{"compound": "SnCaSb2O8", "space_group": "C2/m, No. 12", "system": "same cell size and shape as SrSnSb2O8", "method": "DFT-r2SCAN", "electron effective mass [electron masses]": 0.36}
{"compound": "C14H10B2Cl4O4", "space_group": "P-1, No. 2", "method": "r²SCAN+D4", "volume [Å³ per atom]": 12.0}
{"compound": "C6H8B2O4", "space_group": "P-1, No. 2", "method": "r²SCAN+D3(BJ)", "calculated smallest direct gap [eV]": 3.565}
{"compound": "Sn5GeSe6", "space_group": "C2/m, No. 12", "method": "MACE-MPA-0 (machine-learned potential)", "remark": "without LO-TO splitting", "highest zone-center phonon [cm⁻¹]": 142}
{"compound": "C20H17ClN2O4", "space_group": "P1, No. 1", "method": "PBEsol0", "calculated smallest direct gap [eV]": 4.987}
{"compound": "RuRh2Al3", "space_group": "P4/mmm", "method": "MACE-MPA-0 (machine-learned potential)", "elastic constant C44 [GPa]": 121.4, "Poisson's ratio (Hill average)": 0.243, "longitudinal speed of sound in a polycrystal [km/s]": 6.824, "transverse speed of sound in a polycrystal [km/s]": 3.976, "elastic Debye temperature [K]": 550.8}
{"compound": "ordered W0.5Mo0.5Se2", "space_group": "Cmm2, No. 35", "method": "DFT-HSE06", "remark": "doubtful: it includes the strain energy of another functional's geometry", "formation energy [eV per atom]": -0.68}
{"compound": "ZnRh4Zr2Sc", "space_group": "R-3m, No. 166", "method": "rSCAN", "calculated band gap [eV]": 0.00}